Calculated properties

formula  symmetry  case  theory  remark  result
orthorhombic Cu2CoSnSe4 (copper cobalt tin selenide)  Fmm2, orthorhombic  sheared by +0.75% between the [100] and [010] axes  DFT (LDA)  -  DOS within ~0.4 eV of E_F 0.603 states/eV per atom; highest spin magnetic moment among all atomic sites 1.263 μB; strain energy per atom 0.040 meV atom⁻¹; shear stress 0.078 GPa
Y2AsPSe8  I-4m2  -  LAK  doubtful  DOS within ~0.4 eV of E_F 0.092 states/eV per atom
rhombohedral Mn3SeO6  R-3, rhombohedral  -  DFT-PBE  -  DOS within ~0.4 eV of E_F 0.290 states/eV per atom; spin polarisation in the vicinity of the Fermi level 99.64 %; highest spin magnetic moment among all atomic sites 3.972 μB
hexagonal CaMg14Nb  P-6m2, hexagonal  -  DFT (LDA)  -  DOS within ~0.4 eV of E_F 0.600 states/eV per atom
cubic NiSnSe  P2_13, cubic  -  vdW-DF-cx  -  DOS within ~0.4 eV of E_F 0.360 states/eV per atom
monoclinic ZrTi5N6  C2/m, monoclinic  -  DFT (r2SCAN)  -  DOS within ~0.4 eV of E_F 0.389 states/eV per atom
Mo5Si3  P63/mcm  -3% uniaxial strain along [0001], other dimensions held  DFT (r2SCAN)  -  DOS within ~0.4 eV of E_F 0.732 states/eV per atom; strain energy per atom 19.31 meV atom⁻¹; axial stress under uniaxial loading (tensile positive) -14.45 GPa
Mn3Fe9Co4  Pmmm  -  DFT-PBEsol  -  DOS within ~0.4 eV of E_F 0.979 states/eV per atom; spin polarisation in the vicinity of the Fermi level 19.86 %; highest spin magnetic moment among all atomic sites 2.490 μB
orthorhombic Nb2CN  Cmmm, orthorhombic  P4/mmm ordering  DFT-PBEsol  -  DOS within ~0.4 eV of E_F 0.417 states/eV per atom; energy relative to the ordered Amm2 structure 3.985 meV atom⁻¹
hexagonal YNi2Al3  P6/mmm, hexagonal  -  DFT-PBE  doubtful: the average over energy may be far from the value at the Fermi level itself, and can even change the other way  DOS within ~0.4 eV of E_F 0.477 states/eV per atom
orthorhombic La3Ru8B6  Fmmm, orthorhombic  sheared by +1.8% between the [100] and [001] axes  DFT-PBE  -  DOS within ~0.4 eV of E_F 0.700 states/eV per atom; strain energy per atom 0.918 meV atom⁻¹; shear stress 1.293 GPa
hexagonal LiHgC12  P6/mmm, hexagonal  -  DFT-PBE  -  DOS within ~0.4 eV of E_F 0.133 states/eV per atom; single-crystal elastic constant C11 576.7 GPa; single-crystal elastic constant C12 93.71 GPa; single-crystal elastic constant C13 -0.05 GPa; single-crystal elastic constant C33 2.06 GPa; single-crystal elastic constant C44 0.08 GPa